First-principles data

According to DFT-HSE06, the (102) surface of LaZn2PN4 [I-42m] (ending in N over N and LaZn2P, from the bulk band edges) has an electron affinity χ of 1.57 eV. According to r2SCAN+rVV10, a (001) slab of monoclinic Ca1 F2 N2 [C2/m] (top layer N, then N, from the bulk band edges) has an electron affinity χ of 2.54 eV. According to DFT-r2SCAN, the (105) surface of Cu2MgSiS4 [I-42m] (ending in Cu over S and Mg, from the bulk band edges) has an electron affinity χ of 3.08 eV. According to DFT-HSE06, a (11-1) slab of monoclinic Cu2 Ga2 Se3 Te1 [C2] (top layer CuGaTeSe, then GaSe2, from the bulk band edges) has an electron affinity χ of 4.26 eV. According to DFT-r2SCAN, the (100) surface of NaAlO2 [Pna21] (ending in O over NaAl, from the bulk band edges) has an electron affinity χ of 1.75 eV. According to r2SCAN+U, a (011) slab of monoclinic Ge1 Mn1 Na2 O4 [Pc] (top layer a half-occupied layer of Na, then Na and O, from the bulk band edges) has an electron affinity χ of 1.74 eV. At the DFT-r2SCAN level, a (010) slab of orthorhombic Mg3 N4 W1 [Pmn2_1] (top layer Mg2N2, then MgWN, from the bulk band edges) shows an electron affinity χ of 1.03 eV. At the r2SCAN+rVV10 level, the (110) surface of SnGe3Te4 [Pmn21] (ending in Te over Ge, from the bulk band edges) shows an electron affinity χ of 3.94 eV. At the DFT-r2SCAN level, a (20-21) slab of trigonal Cu1 Lu1 S2 [P3m1] (top layer S, then Lu, from the bulk band edges) shows an electron affinity χ of 3.60 eV. At the DFT-HSE06 level, the (20-1) surface of C14H16Ag2F6N6O8S2 [C2/m] (ending in F over C, 2 F, 2 O, S, 2 H, OH, O, H, 2 H, CH2 and 3 C, from the bulk band edges) shows an electron affinity χ of 3.84 eV. According to DFT-HSE06, the (001) surface of Na5Al3F14 [P4/mnc] (ending in half a plane of Na over F, from the bulk band edges) has an electron affinity χ of -1.55 eV. According to r2SCAN+rVV10, a (001) slab of orthorhombic Br1 Dy1 S1 [Pmmn] (top layer Br, then Dy, from the bulk band edges) (remark: 4f levels left out) has an electron affinity χ of 4.00 eV. At the DFT-r2SCAN level, the (100) surface of Ba2CaTeO6 [Fm-3m] (ending in O over 2 Ba, from the bulk band edges) shows an electron affinity χ of 0.51 eV. At the DFT-HSE06 level, a (010) slab of monoclinic Mg1 Se2 Zn1 [Cm] (top layer Mg1 Se2 Zn1, then Mg1 Se2 Zn1, from the bulk band edges) shows an electron affinity χ of 3.57 eV. At the DFT-HSE06 level, a (101) slab of monoclinic F8 Sb1 Y1 [P2_1/m] (top layer 2 F, then 2 F and F, from the bulk band edges) shows an electron affinity χ of 4.91 eV. At the DFT-r2SCAN level, a (111) slab of cubic barium samarium niobate [Fm-3m] (top layer a half-occupied layer of Sm, then Ba, from the bulk band edges) (remark: 4f levels left out) shows an electron affinity χ of -0.33 eV. According to DFT-HSE06, a (010) slab of monoclinic Ag1 Ga1 Se3 Zn1 [Cm] (top layer Ag1 Ga1 Se3 Zn1, then Ag1 Ga1 Se3 Zn1, from the bulk band edges) has an electron affinity χ of 4.51 eV. According to DFT-r2SCAN, the (001) surface of tetragonal BaO2 [I4/mmm] (ending in O over Ba, from the bulk band edges) has an electron affinity χ of 1.89 eV. At the DFT-r2SCAN level, the (10-11) surface of SrIrTeO6 [P312] (ending in 2 O over Ir, from the bulk band edges) shows an electron affinity χ of 4.60 eV. Experiment gives Sb2Se3 (Pnma) an electron affinity of 4.15 eV. According to r2SCAN+rVV10, a (201) slab of antimonselite (diantimony triselenide) (top layer Se, then Sb, from the bulk band edges) has an electron affinity χ of 4.22 eV. According to DFT-HSE06, a (010) slab of monoclinic C12H8Ag2FeN8 [C2/c] (top layer a half-occupied layer of H, then 2 C, 2 N, a half-occupied layer of H and 2 C, from the bulk band edges) has an electron affinity χ of 2.70 eV. At the DFT-HSE06 level, a (010) slab of orthorhombic As1 Ca1 Na1 O4 [Pnma] (top layer a half-occupied layer of Na, then O, from the bulk band edges) shows an electron affinity χ of 1.56 eV. At the DFT-HSE06 level, a (101) slab of tetragonal Al2 As1 Bi1 [I-42d] (top layer a half-occupied layer of Al, then Bi, from the bulk band edges) shows an electron affinity χ of 3.94 eV. At the DFT-r2SCAN level, the (101) surface of Sr2Ca2P2O [I4/mmm] (ending in half a plane of CaO over Sr, from the bulk band edges) shows an electron affinity χ of 1.10 eV.